crystal & space group & case & method & remark & result \\
\hline
(111)-oriented germanium in which every top surface atom carries one H atom & - & etch step (*Ge)3GeCl + Cl2(g) → (*Ge)2GeCl2 + *GeCl (Cl2 breaking the Ge-Ge back bond), 1.25 nm² cell & HSE06-D3(BJ)//r2SCAN+rVV10 with a ωB97M-V cluster correction & not checked against measurements & pre-reaction adsorption energy (negative = favorable) -0.22 eV \\
TiN & Fm$\bar{3}$m & isolated 1.06 nm thick (100) slab, 5 atomic layers, with 5.6 Cl atoms/nm² adsorbed in an ordered layer on the top face, 300 K, current along [001] & PBEsol on rescaled r2SCAN geometries & not checked against measurements & conductance per unit width in the ballistic limit (Fermi energy shifted by -0.2 eV) 12.2 G₀/nm; conductance per unit width in the ballistic limit (Fermi energy shifted by -0.1 eV) 12.6 G₀/nm; conductance per unit width in the ballistic limit (Fermi energy shifted by +0.1 eV) 14.4 G₀/nm; conductance per unit width in the ballistic limit (Fermi energy shifted by +0.2 eV) 14.8 G₀/nm \\
CdF2(111) & - & reaction CdCl* + F* + SiCl4(g) → CdCl2* + SiFCl3(g) at a top Cd atom (originally bonded to 7 F), 1.50 nm² cell & rev-vdW-DF2//r2SCAN+rVV10 & not checked against measurements & reaction energy ΔE for taking up the ligand -1.17 eV \\
cubic Y$_2$O$_3$ & - & $\mathrm{Al_{Y}}$–$\mathrm{N_{O}}$, charge +3, C1 symmetry, local vibrational mode: the 2nd highest of 6 & PBEsol at r2SCAN's lattice & its lab check passed, but had no case like this & ω$_{harm}$ 733 1/cm \\
Co & Fm$\bar{3}$m & complex formed by two interstitial nitrogen atoms, 108-site supercell, 4.31 Å apart, sharing no host neighbours, each N beside 6 Co & r2SCAN & - & relaxation volume difference ΔΩ$_{rel}$ (pair minus sum of isolated defects) -0.2 Å3; largest displacement among the host lattice atoms 0.12 Å; N Bader charge -1.21 e; closest N-Co contact 1.87 Å \\
AlCl4* → AlCl3* + Cl* on Al/Ru-terminated RuAl(110) & - & - & r2SCAN+rVV10//rev-vdW-DF2 & this method puts whole depositions too far uphill; the slab's lower magnetic state isn't used & ΔE of reaction with adsorbates at infinite separation -0.67 eV \\
•Ge≡Ge3 defect near the Al$_2$O$_3$/Ge(001) interface & - & 0.7 Å into the Ge from interface 1, the upper (001) face of Ge against Al2O3, total charge 0, reaction: Ge• + NH3 → Ge-NH2 + H & HSE06 & one path at one site in one model; the bonds that change differ from those named; the released atom ends up bonded, not free; a carrier stays in the bands, so the reacting atoms have another charge; not checked against measurements & forward reaction barrier 1.31 eV; reverse reaction barrier 1.68 eV; reaction energy ΔE$_r$ (E$_{FS}$ − E$_{IS}$) -0.37 eV \\
monoclinic ZrO$_2$ & - & $\mathrm{Mg_{Zr}}$–$\mathrm{Ta_{Zr}}$, charge 0, spin 1/2, about C1 symmetry, nucleus: O with 3 Zr at 2.03 to 2.18 Å, 2.92 Å from the atom with the most spin & HSE06 & this charge is never the stable one & integrated p spin density inside the atomic PAW sphere 0.022 electrons \\
amorphous Ga-Zn oxide (Ga:Zn = 5:1) & - & Ga atom (bonded to 5 O; to 4 O without the defect; 3.47 Å from the defect) at an O vacancy holding one H (charge -1; as H on metal; the missing O was bonded to 3 Ga; nearest metals Ga at 1.8 Å, Ga at 1.8 Å, Ga at 1.9 Å, Zn at 3.6 Å and Ga at 3.6 Å) & r2SCAN & such values missed their lab check; a learned potential made the glass; metals trap two of the electrons & ⁷¹Ga quadrupolar coupling constant C_Q -8.8 MHz; η$_Q$ 0.71 \\
β-Ga$_2$O$_3$ & - & $\mathrm{C_{O}}$ defect, charge -1, spin 1/2, on the O site with 3 Ga at a mean 1.87 Å, about Cs symmetry, nucleus: O with 3 Ga at 1.84 to 1.95 Å, 2.77 Å from the atom with the most spin & HSE06 & - & integrated p spin density inside the atomic PAW sphere 0.031 electrons \\
bilayer of GaSe-type GaInS2 (S-Ga-In-S from the bottom) on GaSe in AbbA AbbA stacking & - & sites lettered from the bottom, anions in capitals, strained to a common lattice & LDA & not checked against measurements & total energy relative to the AbbA BccB-stacked bilayer 62.53 meV per unit cell; vertical separation between the closest atomic planes of neighboring layers 3.773 Å; change in electrostatic potential from the bottom vacuum to the top vacuum -346.2 mV \\
hydroxylated α-cristobalite SiO$_2$(101) (single silanols, 4.9 OH/nm²) & - & C atom (in C12H31GaN3; bonded to 2 H, N and C; C-N 1.47 Å, C-C 1.52 Å; one of 4 alike) of reacted Ga(NEt2)3 (turned into C12H31GaN3 (with H from the slab, on O)), coverage 0.61 per nm² & PBEsol ΔSCF on r2SCAN+rVV10 geometries & its lab check passed, but had no case like this; other products may be lower & C 1s core ionization energy (relative to the vacuum level of the surface with no adsorbate, calibrated using one experimental peak) 291.05 eV \\